hexagonal Al4B4N4SbAs3 (P-6m2, No. 187) by PET-MAD-S 1.6+D3(BJ) (machine-learned potential) => highest zone-center phonon frequency of the computed cell 1025 cm⁻¹
tetragonal strontium titanate (P4mm, No. 99) by PBE => highest zone-center phonon frequency of the computed cell 802.7 cm⁻¹
α-cristobalite-like carbon dioxide by r2SCAN => highest zone-center phonon frequency of the computed cell 1265 cm⁻¹
orthorhombic ordered Sn0.5Si0.5O2 (Immm, No. 71) by rigid-ion Morse (force field) => highest zone-center phonon frequency of the computed cell 984.3 cm⁻¹
rhombohedral arsenic triiodide (R-3, No. 148) by PET-OMat-S+D3(BJ) (machine-learned potential) => highest zone-center phonon frequency of the computed cell 199.1 cm⁻¹
rhombohedral ordered In0.5Ga0.5Te0.25S0.75 (R3m, No. 160) by MACE-MPA-0+D3(BJ) (machine-learned potential) => highest zone-center phonon frequency of the computed cell 304.3 cm⁻¹
tetragonal ordered SrHf0.5Ti0.5O3 (P4/mbm, No. 127) by PBEsol => highest zone-center phonon frequency of the computed cell 837.2 cm⁻¹
monoclinic ordered K0.5Rb0.5CuCl1.5Br1.5 (Cm, No. 8) by PET-OMat-S (machine-learned potential) => highest zone-center phonon frequency of the computed cell 276.4 cm⁻¹
CsRbH4P2O8 (Pm) by PBE => highest zone-center phonon frequency of the computed cell 2812 cm⁻¹
monoclinic ordered Mg0.25Cd0.25Zn0.5Se0.5S0.5 (Cm, No. 8) by LDA (remark: doubtful) => highest zone-center phonon frequency of the computed cell 329.9 cm⁻¹
monoclinic Ge5Sn2C5 (Pm, No. 6) by PET-OMat-S (machine-learned potential) => highest zone-center phonon frequency of the computed cell 1145 cm⁻¹
zinc-blende SiGe (F-43m) by LDA => highest zone-center phonon frequency of the computed cell 414.3 cm⁻¹, ΔH_mix from the Fd-3m end members Ge and Si 21.83 meV per atom